Compound  Case  Theory  Remark  Result
bare Ir(111)  band of the Ir-H stretch of IrH bonded to 9 Ir (one mode per cell) at the reacting site before the step Br* + H* → HBr (earlier: HBr dissociates at a bond to H), 1.0 nm² cell  rev-vdW-DF2  -  mean length of the stretching bonds 1.607 Å
α-cristobalite SiO2(101) slab bearing 4.9 single silanols (≡Si-OH) per square nanometer of surface  band of the O-H stretch of OH bonded to B (one mode per cell) at the reacting site before the step B-O-H* + HfCl4 → B-O-HfCl3* + HCl (earlier: BCl3 binds at O-H and loses Cl as HCl, then H2O replaces the grafted group's Cl with OH, releasing HCl (twice)), 1.6 nm² cell  r2SCAN+rVV10  -  mean length of the stretching bonds 0.962 Å; Cartesian force constant between the bond's two atoms (along the bond) 49.1 eV/Å²
clean (111) surface of aluminum  band of the antisymmetric Al-O stretch of O bonded to three Al (mixed with the Al-O stretch of O bonded to Al and Mo; the higher in wavenumber of 2 such; one mode per cell) at the reacting site after the step MoO2Cl2 → MoOCl2* + O*, 1.1 nm² cell  rev-vdW-DF2  the product may have lower forms  mean length of the stretching bonds 1.844 Å
amorphous Si3N4 with 4.3 NH2 and 4.3 NH per nm²  band of the antisymmetric N-H stretch of hydrogen-bonded NH2 bonded to Si (one mode per cell) at the reacting site after the step N-H* + SiMe3(NMe2) → N-SiMe3* + HNMe2, 1.2 nm² cell  PBEsol  one small patch, and a learned potential made the glass; the product may have lower forms  mean length of the stretching bonds 1.022 Å
2×1-reconstructed (100) face of silicon with each row consisting of identically oriented OH–Si–Si–H dimers  band of the Si-H stretch of SiH bonded to three Si (2 modes per cell) at the reacting site before the step O-H* + O-MoO2Cl* → (O)2MoO2* + HCl (earlier: MoO2Cl2 binds at O-H and loses Cl as HCl), 1.2 nm² cell  r2SCAN+rVV10  -  mean length of the stretching bonds 1.493 Å; Cartesian force constant between the bond's two atoms (along the bond) 16.1 eV/Å²
Ru(0001) with 0.25 ML of O in hcp hollows, (2×2)  band of the C-H stretch of CH bonded to two C and Pt (the lower in wavenumber of 2 such; one mode per cell) at the reacting site after the step Pt(MeCp)Me3 → Pt(MeCp)Me2* + Me*, 1.0 nm² cell  PBEsol  the product may have lower forms  mean length of the stretching bonds 1.122 Å
amorphous InGaZnO4 with a surface OH density of 6.9 nm⁻²  band of the antisymmetric Hf-Cl stretch of Cl bonded to Hf (one mode per cell) at the reacting site after the step O-H* + O-HfCl3* → (O)2HfCl2* + HCl (earlier: HfCl4 binds at O-H and loses Cl as HCl), 1.2 nm² cell  rev-vdW-DF2  one small patch, and a learned potential made the glass; the product may have lower forms  mean length of the stretching bonds 2.360 Å
H/Ge(110) (H-capped everywhere but the reacting site)  band of the Ge-H stretch of GeH bonded to three Ge (2 modes per cell) beside the reacting site before the step H2S(g) → SH* + H* (at two bonded surface atoms (bare Ge and bare Ge)), 1.4 nm² cell  r2SCAN+rVV10  -  mean length of the stretching bonds 1.547 Å; Cartesian force constant between the bond's two atoms (along the bond) 14.5 eV/Å²